Na₂ZrS₃ (space group C2/m); rev-vdW-DF2; theoretical minimum direct band gap 1.39 eV
FePdF₅ (space group C2/m); r2SCAN+U; magnetic moment 0.4 Bohr magnetons per atom
IrSeI (space group C2/m); rev-vdW-DF2; cell volume per atom 25 A^3/atom
ilmenite-type sodium bismuthate; G0W0 with the Bethe-Salpeter equation (from r2SCAN); lowest G₀W₀-BSE excitation energy at Q = 0 2.72 eV; theoretical binding energy of the exciton associated with the optical gap 0.46 eV
zirconium nitride bromide (ZrNBr) (space group R3̄m); vdW-DF3-opt2; theoretical band gap 1.4 eV
LiLuO₂ (space group I4₁/amd); r2SCAN+D3; density ρ 7.63 g/cm^3; energy relative to competing phases 8 meV per atom
MoO(OH)₃ (space group P1); r2SCAN+U+rVV10; magnetic moment 0.1 Bohr magnetons per atom
MgVO3 (space group C2/m); r2SCAN+U (remark: the magnetic order is undecided); magnetic moment 0.2 Bohr magnetons per atom